harmonic transition-state theory on r²SCAN+rVV10//rev-vdW-DF2 run on reaction of adsorbed SiN(CH3)2 with adsorbed H to give adsorbed HN(CH3)2 and adsorbed Si on the Si-terminated (10-12) surface of NbSi2 (remark: the same calculation in rev-vdW-DF2 missed its lab check on barriers; the saddle is only one stage's, and another may be higher; DFT didn't follow the whole path) finished: log10(k_f/s⁻¹) at 200 °C, per site at unit coverages = -3.0, log10(k_f/s⁻¹) at 300 °C, per site at unit coverages = -0.4, log10(k_f/s⁻¹) at 400 °C, per site at unit coverages = 1.5, common logarithm of the rate constant of the back reaction in s⁻¹ per site, at 300 °C and unit coverages = 6.2